Relaxed structures from a DFT study of the ligand transfer F* + AlCl2(CH3) → Cl* + AlFCl(CH3), which hands Cl to a top Si atom (originally bonded to 3 O and 1 F) on amorphous SiO2 with 4.1 F per nm²

They can include metastable forms and reference structures, such as a clean host or a free molecule. Learned potentials proposed many of the starting structures, and made any amorphous part.

A slab (AlCCl2F6H9O54Si29), relaxed in r2SCAN+rVV10 with the first 43 atoms held:
102
Lattice="12.0481 0 0 -0.1842 12.0409 0 0 0 27.5" pbc="T T F"
H 6.495 8.504 6
H 1.397 2.37 6.221
H 5.891 4.253 6.189
H 11.44 11.547 6.235
O 0.269 11.591 6.618
O 0.771 2.226 6.933
O 8.161 3.645 7.092
H 10.633 4.226 7.212
Si 6.606 3.958 7.436
Si 6.571 8.685 7.449
Si 0.771 0.764 7.654
O 7.192 10.182 7.743
H 2.94 4.14 7.884
Si 9.444 3.98 8.027
O 5.941 2.668 8.148
O 7.549 7.546 8.092
O 5.076 8.57 8.086
O 2.237 0.405 8.21
O 6.488 5.182 8.481
O 9.145 0.083 8.704
O 11.695 0.874 8.784
O 9.067 5.368 8.81
O 3.884 10.753 8.875
O 9.703 2.679 8.951
Si 7.654 6.183 8.968
Si 7.948 10.878 9
Si 3.326 0.06 9.347
Si 10.2 1.178 9.301
Si 2.994 4.342 9.335
Si 4.285 9.267 9.312
Si 5.335 2.545 9.649
O 8.806 9.659 9.647
O 4.435 1.199 9.654
O 2.707 5.875 9.705
O 2.968 8.441 9.835
O 4.384 3.811 9.963
O 1.833 3.47 10.075
O 6.863 11.426 10.101
O 7.36 6.45 10.524
O 5.329 9.28 10.562
Si 2.962 7.071 10.73
O 2.308 11.819 10.685
O 6.532 2.605 10.753
O 10.297 1.097 10.918
Si 9.237 9.621 11.228
O 11.581 3.335 11.37
O 4.434 6.926 11.383
Si 1.146 3.297 11.519
O 8.936 3.235 11.632
O 9.22 8.063 11.61
O 10.68 10.247 11.6
Si 7.015 11.51 11.712
Si 10.337 2.44 11.848
O 1.723 7.107 11.768
Si 7.981 7.06 11.888
Si 5.26 8.245 11.858
Si 7.549 2.478 11.97
O 7.839 0.889 12.123
O 1.623 1.89 12.134
O 8.091 10.372 12.108
Si 2.109 0.35 12.16
O 1.534 4.559 12.454
O 6.698 7.856 12.482
O 5.611 11.349 12.487
O 11.419 6.126 12.641
O 0.692 11.506 12.737
Si 0.991 6.048 12.754
O 8.687 6.011 12.898
O 4.357 8.853 13.047
Si 11.348 10.735 13.008
O 3.429 0.301 13.101
O 10.458 2.066 13.406
O 7.025 2.949 13.423
Si 10.133 6.08 13.638
Si 4.667 11.881 13.71
O 11.67 9.419 13.908
O 10.25 11.577 13.853
O 1.411 6.464 14.253
O 5.673 0.986 14.492
Si 9.96 0.954 14.466
F 10.228 4.761 14.488
Cl 4.505 5.432 14.564
O 10.213 7.34 14.649
Si 4.24 9.128 14.624
Si 6.984 1.91 14.675
O 8.373 1.067 14.792
O 4.371 10.719 14.799
O 2.82 8.59 15.175
Si 11.116 8.57 15.163
Si 1.735 7.455 15.448
F 5.385 8.441 15.446
F 10.721 1.187 15.817
Cl 1.929 3.415 15.884
F 6.794 2.731 15.996
O 0.364 8.066 16.012
F 10.241 9.451 16.114
Al 3.483 4.779 16.324
F 2.363 6.479 16.593
H 5.151 3.927 18.01
C 4.43 4.747 17.996
H 4.991 5.672 18.148
H 3.76 4.611 18.847

A slab (AlCCl2F6H9O54Si29), relaxed in r2SCAN+rVV10 with the first 43 atoms held:
102
Lattice="12.0481 0 0 -0.1842 12.0409 0 0 0 27.5" pbc="T T F"
H 6.495 8.504 6
H 1.397 2.37 6.221
H 5.891 4.253 6.189
H 11.44 11.547 6.235
O 0.269 11.591 6.618
O 0.771 2.226 6.933
O 8.161 3.645 7.092
H 10.633 4.226 7.212
Si 6.606 3.958 7.436
Si 6.571 8.685 7.449
Si 0.771 0.764 7.654
O 7.192 10.182 7.743
H 2.94 4.14 7.884
Si 9.444 3.98 8.027
O 5.941 2.668 8.148
O 7.549 7.546 8.092
O 5.076 8.57 8.086
O 2.237 0.405 8.21
O 6.488 5.182 8.481
O 9.145 0.083 8.704
O 11.695 0.874 8.784
O 9.067 5.368 8.81
O 3.884 10.753 8.875
O 9.703 2.679 8.951
Si 7.654 6.183 8.968
Si 7.948 10.878 9
Si 3.326 0.06 9.347
Si 10.2 1.178 9.301
Si 2.994 4.342 9.335
Si 4.285 9.267 9.312
Si 5.335 2.545 9.649
O 8.806 9.659 9.647
O 4.435 1.199 9.654
O 2.707 5.875 9.705
O 2.968 8.441 9.835
O 4.384 3.811 9.963
O 1.833 3.47 10.075
O 6.863 11.426 10.101
O 7.36 6.45 10.524
O 5.329 9.28 10.562
Si 2.962 7.071 10.73
O 2.308 11.819 10.685
O 6.532 2.605 10.753
O 10.299 1.099 10.918
Si 9.237 9.621 11.227
O 11.583 3.335 11.372
O 4.433 6.925 11.384
Si 1.149 3.297 11.521
O 8.937 3.235 11.632
O 9.221 8.064 11.61
O 10.679 10.251 11.597
Si 7.016 11.51 11.712
Si 10.338 2.441 11.847
O 1.722 7.107 11.767
Si 7.982 7.06 11.888
Si 5.259 8.245 11.858
Si 7.549 2.478 11.97
O 7.839 0.889 12.124
O 1.629 1.891 12.136
O 8.091 10.371 12.108
Si 2.11 0.349 12.16
O 1.538 4.561 12.455
O 6.698 7.855 12.483
O 5.611 11.346 12.486
O 11.421 6.123 12.649
O 0.691 11.507 12.736
Si 0.994 6.049 12.757
O 8.687 6.011 12.897
O 4.354 8.851 13.046
Si 11.346 10.737 13.005
O 3.429 0.295 13.103
O 10.459 2.068 13.406
O 7.024 2.949 13.422
Si 10.132 6.078 13.641
Si 4.669 11.878 13.71
O 11.664 9.419 13.901
O 10.25 11.581 13.851
O 1.419 6.473 14.253
O 5.674 0.984 14.489
Si 9.961 0.957 14.466
F 10.22 4.758 14.491
Cl 4.477 5.367 14.63
Si 4.245 9.125 14.624
Si 6.984 1.912 14.676
O 10.211 7.338 14.652
O 8.374 1.07 14.792
O 4.378 10.716 14.8
O 2.827 8.589 15.185
Si 11.112 8.573 15.159
F 5.392 8.43 15.435
Si 1.734 7.461 15.452
F 10.722 1.188 15.817
Cl 1.757 3.475 15.883
F 6.793 2.731 15.996
O 0.362 8.077 16.008
F 10.235 9.455 16.107
Al 3.384 4.743 16.358
F 2.346 6.487 16.608
H 4.874 3.714 18.114
C 4.285 4.632 18.052
H 4.976 5.466 18.19
H 3.583 4.628 18.888
